formula	space group	case	lab value	method	result
LiZn2AlSe4	I-42m	temperature: 300, mass of: Al, mass: 112.0	-	Boltzmann equation in r2SCAN, with Al's mass set to 112	directionally averaged κ<sub>L</sub> at 300 K from the r2SCAN phonon BTE with one element's mass altered 10.96 W m-1 K-1; r2SCAN Boltzmann-transport lattice thermal conductivity κ<sub>l</sub> along the best-conducting direction at 300 K after mass substitution on one element 11.95 W m-1 K-1; lowest directional κ<sub>L</sub> at 300 K (r2SCAN, phonon BTE, mass of one element altered) 10.46 W m-1 K-1; ratio of maximum to minimum directional lattice thermal conductivity at 300 K from the Boltzmann transport equation with r2SCAN and an altered atomic mass for one element 1.14; r2SCAN BTE isotope-pure κ<sub>ph</sub> at T = 300 K, averaged over directions, with one element assigned a different mass 11.32 W m-1 K-1; average frequency-normalised phonon broadening at 300 K from Boltzmann transport in r2SCAN with a modified mass for one element 0.97 %
CuPt-ordered Ga<sub>2</sub>AsP	R3m	-	-	r2SCAN+rVV10	D<sub>calc</sub> 4.79 g/cm^3; formation energy ΔE<sub>cp</sub> relative to the most competing phases 10 meV/atom; cohesive energy E<sub>c</sub> 3.64 eV per atom
zircon (ZrSiO<sub>4</sub>)	-	-	density = 4.65 g/cm³ (zircon)	r2SCAN	D<sub>calc</sub> 4.63 g/cm^3; formation energy ΔE<sub>cp</sub> relative to the most competing phases -41 meV/atom; cohesive energy E<sub>c</sub> 7.02 eV per atom
AlHf<sub>4</sub>N<sub>3</sub>	P6<sub>3</sub>/mmc	(10-10)-oriented surface	-	r2SCAN	surface formation energy 1.9 J m-2
NiIr<sub>3</sub>	I4/mmm	-	-	r2SCAN	spin polarization of the current (negative for minority spin) -6 %; lowest Drude plasma frequency in any crystal direction 4.69 eV; ħω_p (largest principal component) 7.13 eV; electron mean free path–resistivity product λρ_0 6.3 10⁻¹⁶ Ω m²; minimum ρλ over the transport axes 5.3 10⁻¹⁶ Ω m²; ρλ along the worst axis 10.0 10⁻¹⁶ Ω m²
Magnéli phase V<sub>4</sub>O<sub>7</sub>	-	-	band gap = 0.15 eV	HSE06	theoretical lowest direct bandgap 0.94 eV
Ca2PF	Pmmn	-	-	r2SCAN	lattice thermal conductivity along the most conductive direction at 300 K (BTE, r2SCAN) 8.08 W m-1 K-1; r2SCAN isotope effect P = (κ<sub>pure</sub> − κ<sub>nat</sub>)/κ<sub>nat</sub> on the lattice thermal conductivity at 300 K 1.26 %
NaZn<sub>2</sub>GaTe<sub>4</sub>	I-42m	-	-	Boltzmann equation in r2SCAN	r2SCAN BTE coherent share of κ<sub>lat</sub> at 300 K 3.81 %; κ<sub>L</sub> anisotropy (max/min) at 300 K from the r²SCAN phonon BTE 1.16; 300 K lattice thermal conductivity (LTC) in the lowest-κ direction from r2SCAN Boltzmann transport calculations 1.93 W m-1 K-1; ⟨Γ/ω⟩ (phonon BTE, r2SCAN, 300 K) 1.75 %; κ<sub>l</sub>,avg at T = 300 K (r²SCAN) 2.13 W m-1 K-1
AlGe<sub>3</sub>C<sub>3</sub>N	Pm	-	-	r2SCAN	D<sub>calc</sub> 5.24 g/cm^3; formation energy ΔE<sub>cp</sub> relative to the most competing phases 412 meV/atom; cohesive energy E<sub>c</sub> 5.35 eV per atom
Ba<sub>2</sub>Zn<sub>3</sub>In<sub>5</sub>	Ibam	-	-	anisotropic Eliashberg theory in r2SCAN	anisotropic Eliashberg T<sub>c</sub> (r2SCAN, with any spin-orbit correction) 0.6 K
Cu3TaTe2Se2	Cmm2	-	-	r2SCAN	formation enthalpy -0.5 eV per atom
AlGeO3	R-3	-	-	r2SCAN	net magnetization 0.0 μB/atom
LiFeGe<sub>2</sub>O<sub>6</sub>	C2/c	-	-	r2SCAN+U	rigidity modulus 52 GPa; Young's modulus of elasticity 132 GPa
Ba3SeO6	C2/m	(111) surface	-	r2SCAN	surface formation energy 0.6 J m-2
LiSbO<sub>3</sub>	R3c	-	-	r2SCAN	D<sub>calc</sub> 5.74 g/cm^3; formation energy ΔE<sub>cp</sub> relative to the most competing phases 20 meV/atom; cohesive energy E<sub>c</sub> 4.36 eV per atom
BiZrO<sub>4</sub>	P-1	-	-	HSE06	theoretical lowest direct bandgap 2.51 eV; D<sub>calc</sub> 7.64 g/cm^3; formation energy ΔE<sub>cp</sub> relative to the most competing phases 57 meV/atom
CuAu<sub>2</sub>PO<sub>4</sub>	P1	-	-	HSE06	net magnetization 0.0 μB/atom
CaV2O5	Pmmn	-	-	Boltzmann equation in the hybrid HSE06	off-diagonal share of the lattice thermal conductivity at 300 K in an HSE06 BTE calculation 5.72 %; HSE06 mean relative line width of the phonon modes at 300 K from the Peierls-Boltzmann equation 1.83 %
La<sub>2</sub>Ni<sub>3</sub>Ge	R-3m	-	-	r2SCAN	net magnetization 0.0 μB/atom
Na2HgGeO4	I-4	-	-	r2SCAN	theoretical band-gap energy 1.9 eV
schafarzikite-type ZnSb<sub>2</sub>O<sub>4</sub>	-	-	-	r2SCAN's bands fitted to HSE06's (with spin-orbit coupling)	band-gap energy of the bands employed, from HSE06 with spin-orbit coupling (SOC) 3.68 eV
CaNiRuB<sub>2</sub>	Fdd2	-	-	r2SCAN	formation enthalpy -0.4 eV per atom
CrThN<sub>2</sub>	P4/mmm	-	-	r2SCAN	net magnetization 0.0 μB/atom
Mg2SnSiAs4	I-4	temperature: 300	-	HSE06	HSE06 BTE lattice thermal conductivity κ<sub>L</sub> in the best-conducting direction at 300 K 14.19 W m-1 K-1; isotropic average of κ<sub>l</sub> at 300 K in the absence of isotopic disorder (HSE06 Boltzmann transport calculation) 14.28 W m-1 K-1; Γ<sub>4ph</sub>/Γ<sub>total</sub> of heat-carrying modes (300 K, BTE, HSE06) 8.8 %; Λ<sub>50</sub> at 300 K (phonon BTE, HSE06) 242.2 nm; a-axis lattice thermal conductivity at 300 K (BTE, HSE06) 13.90 W m-1 K-1; κ<sub>L</sub> along b at 300 K (BTE, HSE06) 13.90 W m-1 K-1